First-principles data

compound, case, method, remark, quadrupolar coupling C_Q(²H) [MHz], quadrupole asymmetry parameter η
am-InGaZnO4, "H atom (neighbours Zn at 1.72 Å (which has 4 O), Ga at 1.77 Å (4 O); nearest O at 2.58 and 2.64 Å) at an O vacancy holding two H (charge +2; as one H on metal and a hydroxyl; the missing O was bonded to 2 Ga and 1 Zn; nearest metals Ga at 2.0 Å, Zn at 2.1 Å, Ga at 2.5 Å, Ga at 3.1 Å and In at 3.4 Å)", HSE06 on r2SCAN geometries, "such values missed their lab check, which had only other elements; a learned potential made the glass", 0.077, 0.02